Computed values

Calculations on C14H18Br2N2S2 (P-1) with r2SCAN+rVV10 shifted to the HSE06 gap yield a zero-frequency electronic refractive index of 1.86, an electronic contribution to the dielectric constant of 3.44, a real refractive index (589 nm) of 1.96, a Δn (long-wavelength limit) of 0.483, a birefringence (λ = 589 nm) of 0.681 and an E_onset (direct absorption, α = 1/μm) of 3.09 eV.
Calculations on Ho2Se3 (Fddd) with r2SCAN+rVV10 shifted to the HSE06 gap yield a zero-frequency electronic refractive index of 2.56, an electronic contribution to the dielectric constant of 6.56, a real refractive index (589 nm) of 2.81, a Δn (long-wavelength limit) of 0.010, a birefringence (λ = 589 nm) of 0.007 and an E_onset (direct absorption, α = 1/μm) of 2.74 eV.
Calculations on Cu6La12O25 (C2) with r2SCAN shifted to the HSE06 gap yield a zero-frequency electronic refractive index of 2.94, an electronic contribution to the dielectric constant of 8.67, a real refractive index (589 nm) of 2.51, a Δn (long-wavelength limit) of 1.029, a birefringence (λ = 589 nm) of 0.531 and an E_onset (direct absorption, α = 1/μm) of 1.28 eV.
Calculations on Al(NO3)3·6H2O (C2/c) with r2SCAN+rVV10 shifted to the HSE06 gap yield a zero-frequency electronic refractive index of 1.55, an electronic contribution to the dielectric constant of 2.39, a real refractive index (589 nm) of 1.56, a Δn (long-wavelength limit) of 0.092, a birefringence (λ = 589 nm) of 0.098 and a Vd of 49.
With r2SCAN shifted to the HSE06 gap, we obtain for HfLi4S4 (C2/m) a zero-frequency electronic refractive index of 2.23, an electronic contribution to the dielectric constant of 4.95, a real refractive index (589 nm) of 2.38, a Δn (long-wavelength limit) of 0.116, a birefringence (λ = 589 nm) of 0.206 and an E_onset (direct absorption, α = 1/μm) of 2.37 eV.
With r2SCAN+U shifted to the HSE06 gap, we obtain for ScNiLiF6 (P42nm) a zero-frequency electronic refractive index of 1.51, an electronic contribution to the dielectric constant of 2.28, a real refractive index (589 nm) of 1.52, a Δn (long-wavelength limit) of 0.031, a birefringence (λ = 589 nm) of 0.032 and a Vd of 73.
Calculations on Rb3ICl2 (P-3m1) with r2SCAN shifted to the HSE06 gap + spin-orbit coupling yield a zero-frequency electronic refractive index of 1.62, an electronic contribution to the dielectric constant of 2.61, a real refractive index (589 nm) of 1.64, a Δn (long-wavelength limit) of 0.007, a birefringence (λ = 589 nm) of 0.008 and a Vd of 35.
With r2SCAN shifted to the HSE06 gap, we obtain for WMg2CuO6 (P21/c) a zero-frequency electronic refractive index of 2.14, an electronic contribution to the dielectric constant of 4.60, a real refractive index (589 nm) of 2.23, a Δn (long-wavelength limit) of 0.176, a birefringence (λ = 589 nm) of 0.223 and a Vd of 16.
With r2SCAN shifted to the HSE06 gap, we obtain for Hg2CuAgF8 (P-1) a zero-frequency electronic refractive index of 1.79, an electronic contribution to the dielectric constant of 3.21, a real refractive index (589 nm) of 1.88, a Δn (long-wavelength limit) of 0.206, a birefringence (λ = 589 nm) of 0.323 and a Vd of 7.8.
With r2SCAN+rVV10 shifted to the HSE06 gap, we obtain for Cs3Np2OCl10 (I4/mmm) a zero-frequency electronic refractive index of 2.00, an electronic contribution to the dielectric constant of 4.01, a real refractive index (589 nm) of 1.79, a Δn (long-wavelength limit) of 0.611, a birefringence (λ = 589 nm) of 0.267 and an E_onset (direct absorption, α = 1/μm) of 1.13 eV.
With r2SCAN+U shifted to the HSE06 gap, we obtain for SrCoAsO5H (P212121) a zero-frequency electronic refractive index of 1.79, an electronic contribution to the dielectric constant of 3.20, a real refractive index (589 nm) of 1.82, a Δn (long-wavelength limit) of 0.013, a birefringence (λ = 589 nm) of 0.014 and a Vd of 44.
Calculations on 6H-B NiBa3Sb2O9 with r2SCAN+U shifted to the HSE06 gap yield a zero-frequency electronic refractive index of 2.01, an electronic contribution to the dielectric constant of 4.05, a real refractive index (589 nm) of 2.07, a Δn (long-wavelength limit) of 0.035, a birefringence (λ = 589 nm) of 0.044 and an E_onset (direct absorption, α = 1/μm) of 3.07 eV.
With r2SCAN+rVV10 shifted to the HSE06 gap, we obtain for C40H16Br2N8O2 (C2) a zero-frequency electronic refractive index of 1.94, an electronic contribution to the dielectric constant of 3.76, a real refractive index (589 nm) of 1.97, a Δn (long-wavelength limit) of 0.407, a birefringence (λ = 589 nm) of 0.770 and an E_onset (direct absorption, α = 1/μm) of 1.69 eV.
With r2SCAN+U+rVV10 shifted to the HSE06 gap, we obtain for saltonseaite (K3NaMnCl6) (R-3c) a zero-frequency electronic refractive index of 1.63, an electronic contribution to the dielectric constant of 2.67, a real refractive index (589 nm) of 1.65, a Δn (long-wavelength limit) of 0.004, a birefringence (λ = 589 nm) of 0.005 and a Vd of 48.
With r2SCAN+rVV10 shifted to the HSE06 gap, we obtain for Ag6Br5Cl (P3m1) a zero-frequency electronic refractive index of 2.05, an electronic contribution to the dielectric constant of 4.19, a real refractive index (589 nm) of 2.15, a Δn (long-wavelength limit) of 0.082, a birefringence (λ = 589 nm) of 0.119 and an E_onset (direct absorption, α = 1/μm) of 2.50 eV.
With r2SCAN shifted to the HSE06 gap, we obtain for Ti6Bi7SrO24 (P1) a zero-frequency electronic refractive index of 2.49, an electronic contribution to the dielectric constant of 6.22, a real refractive index (589 nm) of 2.64, a Δn (long-wavelength limit) of 0.130, a birefringence (λ = 589 nm) of 0.215 and an E_onset (direct absorption, α = 1/μm) of 1.29 eV.
With r2SCAN shifted to the HSE06 gap, we obtain for LaK2AtO6 (Fm-3m) a zero-frequency electronic refractive index of 1.94, an electronic contribution to the dielectric constant of 3.77, a real refractive index (589 nm) of 2.01, an E_onset (direct absorption, α = 1/μm) of 3.32 eV, a theoretical optical absorption onset relative to Eg of 0.90 eV and an E_onset (direct absorption, α = 10/μm) of 3.72 eV.
With r2SCAN+U shifted to the HSE06 gap, we obtain for BaMnFeF7 (Cc) a zero-frequency electronic refractive index of 1.58, an electronic contribution to the dielectric constant of 2.51, a real refractive index (589 nm) of 1.61, a Δn (long-wavelength limit) of 0.029, a birefringence (λ = 589 nm) of 0.046 and a Vd of 25.
With r2SCAN shifted to the HSE06 gap, we obtain for ordered Sr0.75Ca0.25F2 (I4/mmm) a zero-frequency electronic refractive index of 1.46, an electronic contribution to the dielectric constant of 2.13, a real refractive index (589 nm) of 1.47, a Δn (long-wavelength limit) of 0.000, a birefringence (λ = 589 nm) of 0.000 and a Vd of 110.
Calculations on PdSe2S4Cl2 (P-1) with r2SCAN+rVV10 shifted to the HSE06 gap yield a zero-frequency electronic refractive index of 2.48, an electronic contribution to the dielectric constant of 6.15, a real refractive index (589 nm) of 2.71, a Δn (long-wavelength limit) of 0.582, a birefringence (λ = 589 nm) of 0.741 and an E_onset (direct absorption, α = 1/μm) of 2.39 eV.
Calculations on PaAu2K2Te4 (C2/m) with r2SCAN+rVV10 shifted to the HSE06 gap yield a zero-frequency electronic refractive index of 2.79, an electronic contribution to the dielectric constant of 7.76, a real refractive index (589 nm) of 3.23, a Δn (long-wavelength limit) of 0.480, a birefringence (λ = 589 nm) of 0.570 and an E_onset (direct absorption, α = 1/μm) of 1.65 eV.
With r2SCAN shifted to the HSE06 gap, we obtain for La3O4At (P4/mmm) a zero-frequency electronic refractive index of 2.12, an electronic contribution to the dielectric constant of 4.49, a real refractive index (589 nm) of 2.18, a Δn (long-wavelength limit) of 0.112, a birefringence (λ = 589 nm) of 0.130 and a Vd of 24.
Calculations on AlPoBr (P21/c) with r2SCAN shifted to the HSE06 gap + spin-orbit coupling yield a zero-frequency electronic refractive index of 2.40, an electronic contribution to the dielectric constant of 5.77, a real refractive index (589 nm) of 2.64, a Δn (long-wavelength limit) of 0.237, a birefringence (λ = 589 nm) of 0.401 and an E_onset (direct absorption, α = 1/μm) of 2.58 eV.
With r2SCAN+rVV10 shifted to the HSE06 gap, we obtain for KH2S4 (P1) a zero-frequency electronic refractive index of 2.11, an electronic contribution to the dielectric constant of 4.45, a real refractive index (589 nm) of 2.29, a Δn (long-wavelength limit) of 0.334, a birefringence (λ = 589 nm) of 0.465 and an E_onset (direct absorption, α = 1/μm) of 2.74 eV.
With r2SCAN+rVV10 shifted to the HSE06 gap, we obtain for TlH3S2 (P-1) a zero-frequency electronic refractive index of 2.18, an electronic contribution to the dielectric constant of 4.76, a real refractive index (589 nm) of 2.31, a Δn (long-wavelength limit) of 0.314, a birefringence (λ = 589 nm) of 0.414 and a Vd of 11.
Calculations on ScMnNaF6 (P42nm) with r2SCAN+U shifted to the HSE06 gap yield a zero-frequency electronic refractive index of 1.46, an electronic contribution to the dielectric constant of 2.13, a real refractive index (589 nm) of 1.47, a Δn (long-wavelength limit) of 0.024, a birefringence (λ = 589 nm) of 0.025 and a Vd of 70.
With r2SCAN+U shifted to the HSE06 gap, we obtain for PuCoF5 (C2/c) a zero-frequency electronic refractive index of 1.51, an electronic contribution to the dielectric constant of 2.27, a real refractive index (589 nm) of 1.52, a Δn (long-wavelength limit) of 0.033, a birefringence (λ = 589 nm) of 0.035 and a Vd of 70.
Calculations on ordered Ga0.25Al0.75As (P-43m) with r2SCAN shifted to the HSE06 gap yield a zero-frequency electronic refractive index of 2.92, an electronic contribution to the dielectric constant of 8.52, a real refractive index (589 nm) of 3.28, an E_onset (direct absorption, α = 1/μm) of 2.11 eV, a theoretical optical absorption onset relative to Eg of 0.21 eV and an E_onset (direct absorption, α = 10/μm) of 3.17 eV. In experiments on Ga0.25Al0.75As (alloy, F-43m), the refractive index is 3.08 (film, at 1310 nm, m-line grating coupling).
With r2SCAN+U shifted to the HSE06 gap, we obtain for MnNaBrF2 (P21/m) a zero-frequency electronic refractive index of 1.64, an electronic contribution to the dielectric constant of 2.70, a real refractive index (589 nm) of 1.67, a Δn (long-wavelength limit) of 0.046, a birefringence (λ = 589 nm) of 0.049 and a Vd of 37.
Calculations on C5H8O3S2 (P21/c) with r2SCAN+rVV10 shifted to the HSE06 gap yield a zero-frequency electronic refractive index of 1.74, an electronic contribution to the dielectric constant of 3.03, a real refractive index (589 nm) of 1.78, a Δn (long-wavelength limit) of 0.153, a birefringence (λ = 589 nm) of 0.192 and a Vd of 24.
With r2SCAN+rVV10 shifted to the HSE06 gap, we obtain for Bi3CaO4Br3 (I4mm) a zero-frequency electronic refractive index of 2.36, an electronic contribution to the dielectric constant of 5.56, a real refractive index (589 nm) of 2.49, a Δn (long-wavelength limit) of 0.114, a birefringence (λ = 589 nm) of 0.125 and an E_onset (direct absorption, α = 1/μm) of 2.20 eV.
With r2SCAN shifted to the HSE06 gap, we obtain for löllingite-type RuAs2 a zero-frequency electronic refractive index of 4.11, an electronic contribution to the dielectric constant of 16.9, a real refractive index (589 nm) of 4.99, a Δn (long-wavelength limit) of 0.568, a birefringence (λ = 589 nm) of 0.692 and an E_onset (direct absorption, α = 1/μm) of 1.57 eV.